Simulation summary

Crystal  Symmetry  System  Method  Remark  Result
In$_2$TiO$_5$  Pnma  -  TASK  -  calculated offset of the lowest direct gap above the band gap from the TASK meta-GGA 0.02 eV
Zr$_3$CdO  Cmcm  (130) face  r2SCAN  -  γ$_{surf}$ 1.57 J m⁻²
Ta$_{12}$Al$_3$C$_8$  P6$_3$/mcm  -  r2SCAN  -  shear modulus 157 GPa; elastic modulus (E) 387 GPa
Ti8ON3  C2/m  interstitial B  r2SCAN  -  binding energy of an extra boron atom to the host lattice 0.74 eV; ΔV$_{rel}$(B_i) 6.3 Å^3; M$_{tot}$(host cell + one B atom) − M$_{tot}$(host cell) 0.00 μ_B
CuAg$_{24}$Sn$_7$  Imm2  -  r2SCAN  -  density ρ 9.79 g/cm3; formation energy with respect to competing phases 33 meV/atom; cohesive energy of the solid 2.95 eV per atom; density of states at the Fermi level 0.27 per eV per atom
SrZn$_2$O$_3$  Pmn2$_1$  -  r2SCAN  -  bulk elastic modulus 111 GPa
Mg$_3$Pd$_3$Zn$_2$  R3m  (01-12) face  r2SCAN  -  γ$_{surf}$ 1.16 J m⁻²
Zr2TiN3  P-3m1  (10-12) surface  r2SCAN  -  vacuum work function 2.29 eV
Sr16Ni15IrO48  Cm  -  r2SCANh  -  density ρ 5.58 g/cm3; formation energy with respect to competing phases 18 meV/atom
ordered In$_{1.5}$Al$_{0.5}$O$_3$  R-3  -  HSE06  -  calculated minimum vertical gap between the valence and conduction bands 3.54 eV; calculated band gap with SOC 3.40 eV
antiperovskite Cr$_3$GaN  -  -  PBEsol  -  shear modulus 127 GPa; elastic modulus (E) 328 GPa
K$_4$MnO$_4$  P-1  -  r2SCAN+U  the magnetic order is undecided  site magnetic moment (max.) 2.40 μ_B; J$_s$ 0.21 T; energetic preference for ferromagnetism over the lowest-lying alternative ordering 0.0 meV per magnetic atom